First-principles data

- ZrTiGe4O12 [C2], point defect V_O^× (site 3 of 6), 36-atom supercell: r2SCAN theoretical widest band gap in the vicinity of the Fermi level 1.925 eV, theoretical HOMO-LUMO energy gap ΔEHL 1.925 eV
- Zn3Cd5Hg2Se2Te8 [Pm]: PET-OMat-S (machine-learned potential) arithmetic mean of the Voigt and Reuss shear moduli 15.58 GPa, E_Hill 41.02 GPa, ω_max(Γ) of the simulation cell 176.9 1/cm, ΔE_mix vs. R3m Cd4HgSeTe4 and R3m Zn4HgSeTe4 9.863 meV/atom, ν (Hill average) 0.316, aggregate compressional wave velocity VP 3.142 km/s
- Ca2BiS (11-20) [R-3m], t_film = 8.0 Å: PBEsol work function 3.27 eV
- Cs3CoH6 (110) [Fm-3m], t_film = 12.4 Å: SevenNet-0+D3(BJ) (machine-learned potential) E_surf 0.24 J/m^2
- ZrCo3B2 [P6/mmm], C substituting for B, 1 in 12: r2SCAN DOS within ~0.4 eV of EF 0.484 states/eV per atom
- ZrNi5Al4 [P4/mmm], neutral Ni vacancy (site 2 of 3), 40-atom cell, from the pure elements: TM (remark: doubtful: it includes the strain energy of another functional's geometry) formation energy E_f 1.82 eV
- CsVMo2O8 (10-10) [P-3m1], t_film = 4.9 Å: HSE06 VBM depth below vacuum 6.16 eV
- Ca5Ga3 [Fmmm], point defect V_Ga^× (site 2 of 3), 32-atom supercell: r2SCAN (remark: doubtful: the average over energy may be far from the value at the Fermi level itself, and can even change the other way) DOS within ~0.4 eV of EF 0.740 states/eV per atom
- rhombohedral NiS (11-20), t_film = 14.1 Å: PBEsol work function 5.25 eV
- Zn2Si3O8 [C2/m], point defect V_O^× (next to 1 Si), 39 atoms per supercell, pure elements as reference: PBEsol formation energy E_f 4.04 eV
- A15 V3Co, point defect Mn_V, 1 out of 24: PBEsol DOS within ~0.4 eV of EF 1.099 states/eV per atom, spin polarisation of the electronic states near the Fermi level 0.67 %, total spin moment per cell 0.968 μ_B, maximum local spin moment 0.874 μ_B
- ZrGe2O6, (10-11) surface slab, around 12 Å in thickness, indices relative to the ordered structure's axes: SOGGA VBM depth below vacuum 7.02 eV
- ScZr2Co, (100) surface slab, around 9 Å in thickness, indices relative to the ordered structure's axes: PBEsol DOS within ~0.2 eV of EF 1.392 states/eV per atom
- Sr2Ir4ZnSn3 [P-4m2], point defect V_Sr^×, 30-atom supercell: PBEsol DOS within ~0.4 eV of EF 0.419 states/eV per atom
- PtIn2 [Fm-3m], Mn substituting for Pt, 1 in 8: PET-OMat-S (machine-learned potential) substitution energy E_sub 2.23 eV
- Pb2TiSnO6 [R3], point defect Al_Pb (site 2 of 2), 1 out of 8: r2SCAN (remark: doubtful: a label or description may not fit the structure that was computed) average bond length at the dopant site (3 nearest neighbors) 1.846 angstrom, ΔV_atom/V_atom -2.996 %
- W3Ni2N [P4132], point defect O_N, 1 out of 4: HSE06 substitution energy E_sub -0.23 eV
- Cs2SrSn2Se4 [C2/m]: PBEsol formation enthalpy -1.10 eV per atom
- V2FeNiSn2 [I-42d], point defect Vac_Sn^×, 24-atom supercell: LDA total spin moment per cell 2 μ_B, maximum local spin moment 1.427 μ_B
- Ag2Cu3Al, (001) film, about 13 Å thick (on the ordered crystal's own axes), with Co for the outermost Ag: HSE06 (remark: doubtful) work function 4.53 eV
- chalcopyrite CuGaS2, point defect Na_Ga, 1 out of 8: PBEsol (remark: doubtful: the moment doesn't fit the electron count, so bands are partly filled on this k-mesh) total spin moment per cell 0.533 μ_B, maximum local spin moment 0.039 μ_B
- InAlSe2 (010) [C2/c], t_film = 12.1 Å: HSE06 theoretical Eg (direct) 1.141 eV
- LaPd4Sn2 (001) [P42/mnm], t_film = 4.2 Å: HSE06 (remark: doubtful: it includes the strain energy of another functional's geometry) E_surf 1.15 J/m^2
- Sr2P (11-20) [R-3m], t_film = 11.1 Å: r2SCAN work function 2.51 eV